Crystal; Space group; Functional; Result
C2 Ta2 V1; C2/m, #12; DFT-r2SCAN; bulk resistivity times mean free path along the axis where the product is largest 19.7 ×10⁻¹⁶ Ω m²
Ag3 Fe1 O4; I-42m, #121; r²SCAN+U; "bulk resistivity times mean free path along the axis where the product is largest 32.5 ×10⁻¹⁶ Ω m²; transport spin polarization Pt 100 %"
Ag3 In1 Sr4; Pmm2, #25; DFT-r2SCAN; bulk resistivity times mean free path along the axis where the product is largest 36.7 ×10⁻¹⁶ Ω m²
Co2 Cu1 Pd6; Fmmm, #69; DFT-r2SCAN; "bulk resistivity times mean free path along the axis where the product is largest 13.3 ×10⁻¹⁶ Ω m²; transport spin polarization Pt 33 %"
Ge1 S3 Sc6; P21/m, #11; DFT-r2SCAN; bulk resistivity times mean free path along the axis where the product is largest 33.5 ×10⁻¹⁶ Ω m²
MgZr2TaN4; P2/m; DFT-r2SCAN; bulk resistivity times mean free path along the axis where the product is largest 13.3 ×10⁻¹⁶ Ω m²
Ge4 Ir3 La2 Ni1; P-4m2, #115; DFT-r2SCAN; bulk resistivity times mean free path along the axis where the product is largest 57.3 ×10⁻¹⁶ Ω m²
Au1 Sb2 Zr6; P-62m, #189; DFT-r2SCAN; bulk resistivity times mean free path along the axis where the product is largest 68.4 ×10⁻¹⁶ Ω m²
In9 Ni13; C2/m, #12; DFT-r2SCAN; bulk resistivity times mean free path along the axis where the product is largest 24.2 ×10⁻¹⁶ Ω m²
La6SbAs2Te3; C2/m; r²SCAN+rVV10; bulk resistivity times mean free path along the axis where the product is largest 37.0 ×10⁻¹⁶ Ω m²
HfMoAl6; P4/mmm; DFT-r2SCAN; bulk resistivity times mean free path along the axis where the product is largest 36.5 ×10⁻¹⁶ Ω m²
Eu1 In4; C2/m, #12; DFT-r2SCAN; "bulk resistivity times mean free path along the axis where the product is largest 30.4 ×10⁻¹⁶ Ω m²; transport spin polarization Pt 2 %"
Hf1 Ir6 Mo1; P4/mmm, #123; DFT-r2SCAN; bulk resistivity times mean free path along the axis where the product is largest 13.9 ×10⁻¹⁶ Ω m²
Cu2 Ga1 Pt3; Cmmm, #65; DFT-r2SCAN; bulk resistivity times mean free path along the axis where the product is largest 13.0 ×10⁻¹⁶ Ω m²
Cu3 Ga8 Pd2; Cmmm, #65; DFT-r2SCAN; bulk resistivity times mean free path along the axis where the product is largest 13.9 ×10⁻¹⁶ Ω m²
Y8CAs3Se3; R-3m; r²SCAN+rVV10; bulk resistivity times mean free path along the axis where the product is largest 26.3 ×10⁻¹⁶ Ω m²